[r2SCAN] Ga2In3As3Sb2 in Imm2, #44: energy of formation = -0.29 eV per atom
[PBEsol] PbGe4O9 in C2, In substituting for Ge (site 3 of 3), 1 in 8 (remark: doubtful): net spin moment of the cell = 0.480 μB, largest spin moment on one atom = 0.069 μB
[HISS] Ga2Fe2S5, aluminum dopant on an iron site (AlFe) in a sheet, 1 in 8 (remark: not the ground state): net spin moment of the cell = 27.16 μB, largest spin moment on one atom = 3.615 μB
[PBEsol] TiBi2CaO6 in R3, #146, hafnium dopant on a bismuth site (HfBi) (3-fold site), 1 in 6 (remark: doubtful: two programs disagree under PBEsol): substitution energy = -4.87 eV